Computed values

Q: What does LDA give for the (0001) surface of Rh3Al4 [R-3m] (13.4 Å film) (remark: doubtful: it includes the strain energy of another functional's geometry)?
A: The surface formation energy is 1.68 J m-2.

Task: estimate the PBEsol+D3(BJ) result for the (100) surface of RbO4Br [Pnma] (4.7 Å film) (remark: doubtful: it includes the strain energy of another functional's geometry).
Answer: surface formation energy 0.22 J m-2